1. gaseous Ni(CO)⁻, doublet, anion of: carbonylnickel: ωB97X-D3(BJ) distance between Ni and C 1.674 Å
2. the gas-phase ligand exchange Ni(CH2CHCH2)2 + AlH3 → NiH(CH2CHCH2) + AlH2(CH2CHCH2): ωB97X-D3(BJ) r(Ni–C) of the reacting bond in the first reactant 1.97 Å, MBO(Ni–C) for the reacting bond in the first reactant 1.75, Hirshfeld partial charge on the Ni atom of the first reactant 0.10 e, r(Al-H) for the reacting bond of reactant 2 1.59 Å, Al–H Mayer bond order in the second reactant (reacting bond) 0.95, Hirshfeld charge on Al in the second reactant 0.49 e